freestanding Hf0.5Zr0.5O2 membrane with (011) faces and 8 cation layers, derived from the polar oIII polymorph (Pca2_1), polar axis c, Hf and Zr in alternate planes, at +3% biaxial strain, with 1 × (OH⁻ added on the positive face and H⁺ added on the negative face) per 40 Å² cell by r2SCAN+rVV10 (remark: not checked against measurements) -> σ11 for bulk material strained to match the film (axis 1 along the 5.41 Å in-plane cell edge, tension positive) 10.19 GPa, in-plane σ_bulk perpendicular to the 5.41 Å cell edge at the same strain (σ > 0 in tension) 9.14 GPa, absolute value of the bulk shear stress τxy at the film's strain (x along the 5.41 Å lattice vector, z along the film normal) 0.06 GPa, surface stress along the 5.41 Å cell edge (tensile positive) -0.11 N/m, surface stress perpendicular to the 5.41 Å cell edge (tensile positive) 3.20 N/m, magnitude of the surface stress fxy (x along the 5.41 Å cell edge) 0.16 N/m